First-principles data

(101)-oriented alpha-cristobalite SiO$_{2}$ with 4.9 Q3 Si-OH surface sites per nm², band of the torsion of OH bonded to Si (one mode per cell) at the reacting site after the step O-HfBr3* + NH3 → O-HfBr2(NH2)* + HBr (earlier: HfBr4 binds at O-H and loses Br as HBr), slab model with a cell area of 1.6 nm²
functional: rev-vdW-DF2
remark: not checked against measurements; the product may have lower forms
surface-normal component of the infrared intensity per cell: 0.0 km/mol